Simulation summary

At the r2SCAN meta-GGA level, Ge2O3 (P21/c) shows a static dielectric constant of 20.9.
At the DFT-LDA level, BiAsSeTe2 (R-3m) shows a volume of 28.2 Å³ per atom.
According to AM05, SrRu3Ga2 (P6/mmm) has a density of states within about 0.2 eV of the Fermi level of 1.077 states/eV per atom, a spin polarisation near the Fermi level of -13.72 % and a largest spin moment on one atom of 0.671 μB.
According to PET-OMat-S (machine-learned potential), BaInAl3 (F222) has a volume of 25.5 Å³ per atom.
According to PBEsol+DMFT, V4CoAg (P4/mmm) has a largest lasting moment of a d shell in the paramagnet of 0.353 μB, a largest instantaneous moment of a d shell of 1.990 μB and a mass enhancement of the quasiparticles of 1.403.
According to r²SCAN+rVV10, MgHg2ZnS4 (R3m) has a mean electron effective mass of 0.12 electron masses.
According to r2SCAN meta-GGA, CsNbCl6 (R-3m) has a mean electronic relative permittivity of 3.115, a long-wavelength refractive index (mean over directions) of 1.765 and a birefringence (extraordinary less ordinary index) of -0.025.
At the HSE06 hybrid DFT level, K2TlCl3 (Immm) shows a calculated smallest direct gap of 4.950 eV.